DFT results

Al3GaP3As (Amm2) / PET-OMat-S (machine-learned potential) / mixing enthalpy with respect to Amm2 Ga4P3As and Amm2 Al4P3As -3.374 meV/atom